Calculated properties

| crystal | space group | functional | B a-axis RMS displacement at 298 K [angstrom] | RMS atomic displacement (B, b axis, 298 K) [angstrom] | u<sub>rms</sub>,∥c(B, 298 K) [angstrom] | Te a-axis RMS displacement at 298 K [angstrom] | RMS atomic displacement (Te, b axis, 298 K) [angstrom] | u<sub>rms</sub>,∥c(Te, 298 K) [angstrom] |
|---|---|---|---|---|---|---|---|---|
| Ho<sub>2</sub>Na<sub>2</sub>B<sub>2</sub>TeO<sub>10</sub> | P2<sub>1</sub>/c | r2SCAN meta-GGA | 0.069 | 0.079 | 0.079 | 0.067 | 0.057 | 0.056 |